Simulation summary

(101) surface of α-cristobalite SiO₂ with 4.9 Q³ silanols/nm², band of the bend of OH bonded to Hf and Si (mixed with the Si-O stretch of O bonded to Hf and Si; one mode per cell) at the reacting site after the step O-HfCl2(OH)* + H2O → O-HfCl(OH)2* + HCl (earlier: HfCl4 binds at O-H and loses Cl as HCl, then H2O replaces the grafted group's Cl with OH, releasing HCl), cell area 1.6 nm²; r²SCAN+rVV10 (remark: not checked against measurements; the product may have lower forms); IIR per cell (E ⊥ surface): 330 km/mol
a-In-Zn-O (cation ratio In:Zn = 1:2), O atom (bonded to 1 In and 3 Zn at 1.94 to 2.13 Å), pristine structure from quench run 3; r²SCAN (remark: such values missed their lab check; a learned potential made the glass); ¹⁷O quadrupole coupling constant (C_Q): -1.29 MHz; EFG tensor asymmetry: 0.63
reaction Ni(CH2CHCH2)(Cp)* → Ni(cyclo[CCHCHCHCH])(CH2CHCH2)* + H* on Ni/Si-terminated NiSi(111) precovered with 2.6 Si per nm², surface cell area 1.16 nm²; optB88-vdW//rev-vdW-DF2 (remark: the same calculation in rev-vdW-DF2 missed its lab check on clean surfaces' barriers; it binds differently on the clean surface); transition-state destabilisation relative to the clean surface, both energies referenced to the gas (positive = less stable): 0.37 eV
C-type Y₂O₃, Si–H complex (Si_Y–Hᵢ), charge +2, C1 symmetry, local vibrational mode: the 4th highest of 7, mainly a stretch of O-Si; r²SCAN (remark: its lab check passed, but had no case like this); isotopic shift Δν in the harmonic approximation (³⁰Si relative to ²⁸Si at the Si atom of the defect): -11.0 cm-1; ¹⁶O → ¹⁸O isotope shift of the harmonic frequency for an O atom 1.68 Å from the defect Si atom: -11.5 cm-1
cassiterite (SnO₂), Ag atom occupying a Sn lattice site (Ag_Sn), charge 0, spin 1/2, about C2h symmetry, nucleus: O with 1 Ag at 2.03 Å and 2 Sn at 2.07 to 2.09 Å, 2.03 Å from the atom with the most spin, mean of 2 alike; HSE06; p contribution to the site's PAW-sphere spin magnetisation: 0.032 electrons
amorphous In2O3, In atom (with a share of the trapped electrons; neighbours O at 2.21, 2.23, 2.26, 2.26 and 2.53 Å; nearest metal In at 3.12 Å; 1.76 Å from the defect) at an O vacancy (charge 0; the missing O was bonded to 4 In; nearest metals In at 1.8 Å, In at 1.9 Å, In at 2.2 Å, In at 2.9 Å and In at 3.5 Å); LAK on r²SCAN geometries (remark: such values missed their lab check, which had only other elements; a learned potential made the glass; it may ionize in a larger cell); quadrupole coupling constant C_Q of ¹¹⁵In: 145 MHz; EFG tensor asymmetry: 0.48
MFM capacitor at V = 0 (film: Pca21 HfO₂ (001), both electrodes: TiN (111) with Ti termination), 8 cation planes thick, rock-salt TiN strained to fit the film, abrupt single-domain model, polarization counted from cubic fluorite, with 1/2 O removed and 1/2 N added for each outermost cation at its top interface, polarized away from the top interface; LDA on r²SCAN+rVV10 geometries (remark: not checked against measurements; includes any change in the interface's reconstruction); energy change from the stoichiometric interface (relative to O2 and N2 at 0 K, uncorrected): 1.93 eV per O replaced
beta-Ga₂O₃ (C2/m), Al–Mg complex (Al_Ga–Mg_Ga), charge -1, on the Ga site with 6 O at 1.94 to 2.08 Å, atom: Mg with 6 O at 1.98 to 2.15 Å, part of the defect; r²SCAN; ground-state Bader charge of Mg: 1.69 e
rhenium ad-atom on a single freestanding sheet of 2H-phase WSe₂; dielectric-dependent range-separated hybrid r²SCAN (remark: the same atoms are lower as another defect; such values missed their lab check); (0/+) defect level above the top of the valence band: 0.72 eV; (0/+) defect level below the bottom of the conduction band: 1.85 eV; (+1/0) charge transition level relative to the vacuum level: -5.04 eV; (-/0) defect level above the top of the valence band: 1.53 eV; (-/0) defect level below the bottom of the conduction band: 1.04 eV; (0/-1) charge transition level relative to the vacuum level: -4.23 eV
aqueous cleavage of the Si-O bond of Si(CH=CH2)(CH3)2-OSiH3 (a cluster model of a silylated oxide or low-k film) by OH⁻, associative pathway, 3 additional explicit waters, etchant concentration 1 mol/L; ωB97M-V/C-PCM//B3LYP-D4 (remark: this method missed its lab check; the change with temperature is unreliable); log10 of the pseudo-first-order Eyring rate constant per bond in s⁻¹ at 80 °C and 1 mol/L etchant: 1.8
nitrogen dangling bond with two Si neighbours and one Ga neighbour plus an added H atom, near the interface of Si₃N₄ grown on the polar faces of GaN, Ga-face (0001) GaN/a-Si₃N₄ interface 1, 1.1 Å into the Si₃N₄; HISS (remark: one site in one model; a lower structure may be missing; a form with H as a separate proton is probably lower; not checked against measurements); dissociation energy for release of a free H atom, defect charge q = 0 in both initial and final states: 4.32 eV; E_bind(H) (relative to the isolated atom, εF at the VBM of GaN, positive if exothermic): 2.75 eV
product complex of the gas-phase ligand exchange AlHF2 + AlH3 → AlH2F + AlH2F, singlet state; ωB97X-D3(BJ); entropy minus the summed entropies of the isolated reactants, all at 1 bar and 298 K: -165.3 J/(mol K); length of the extra fluorine-aluminum bond connecting the two reaction partners: 1.83 angstrom; F–Al Mayer BO (additional inter-reactant bond): 0.57; Hirshfeld partial charge summed over the first reactant's atoms: -0.02 e